Formula; Space group; Case; measured; Theory; E_f [eV/atom]
CuZnS2; #115; -; -; DFT-r2SCAN; -0.62
LaCuSn; #187; -; -; DFT-r2SCAN; -0.63
PbTi2O6; #162; -; -; r²SCAN+rVV10; -2.58
SrGeTeO6; P312; -; -; DFT-r2SCAN; -1.97
Pd3H2; #164; -; -; DFT-r2SCAN; -0.05
Co3AlO6; R3; -; -; DFT-r2SCAN; -1.80
Gd2Be2O5; C2/c; -; -; DFT-r2SCAN; -3.34
CsFe(CN)3; Fm-3m; -; -; r²SCAN+rVV10; -0.19
ThOs2B2; #70; -; -; DFT-r2SCAN; -0.58
ZrPtGe; #62; -; -; DFT-r2SCAN; -1.06
hexagonal MnAs; -; -; formation enthalpy = -56.9 kJ/mol (298.15 K); DFT-r2SCAN; -0.45
Hf2IrGa8; #123; -; -; DFT-r2SCAN; -0.41
HfIrGa; #189; -; -; DFT-r2SCAN; -0.92
K2BaCe2As4; #166; -; -; r²SCAN+rVV10; -1.12
KAcRh4As4; #123; -; -; r²SCAN+rVV10; -0.81
YAuSe2; #62; -; -; r²SCAN+rVV10; -1.31
Rh3Be2; P4/mmm; no spin; -; DFT-r2SCAN; -0.49
Li4Re4O7SF16; #6; -; -; r²SCAN+rVV10; -2.39
BaLaF5; R-3m; -; -; DFT-r2SCAN; -4.33
Bi2MgTiO6; P21/c; -; -; DFT-r2SCAN; -2.23
Li4PbS4; #121; -; -; r²SCAN+rVV10; -0.92
Cd2B3O6; #217; -; -; DFT-r2SCAN; -2.16
rock-salt NiH; -; -; formation enthalpy = -0.0228 eV/atom; DFT-r2SCAN; -0.01
NiGe2; #64; -; -; DFT-PBEsol; -0.23